Computed values

amorphous HfO2 between TiN(001) electrodes with 5.2 more O per nm², Ti atom (bonded to 5 N at 1.94 to 2.12 Å; 4.1 Å from the defect's centre; 0.3 Å into the electrode from the electrode's outer plane) at H on O's site (2.6 Å into the amorphous HfO2 from the electrode's outer plane) in a stack / LAK ΔSCF on r2SCAN geometries (remark: atoms' shifts narrowly missed their lab check; one small model of the interface; the stack has a lower, rebuilt form; atoms move off their sites) / core-level Ti 2p binding-energy shift (relative to the same atom without the defect): -0.59 eV